1. Ta3NbRu4 (space group Imm2): SCAN (remark: doubtful: it includes the strain energy of another functional's geometry) enthalpy of mixing ΔH_mix from the Cmmm end members TaRu and NbRu 0.030 meV/atom